{"formula": "near-interfacial V_O defect with one H atom added, a-HfO2 on a-Al2O3", "case": "in the amorphous HfO2, 1.9 Å away from interface 1", "xc": "DFT-r2SCAN", "remark": "one site in one model; the defect moves or rebonds away from this site; a lower structure may be missing; not checked against measurements", "E_B, positive when bound, relative to interstitial H 5.8 Å deep in amorphous HfO2, E_F at the centre of the amorphous HfO2 gap [eV]": -1.34}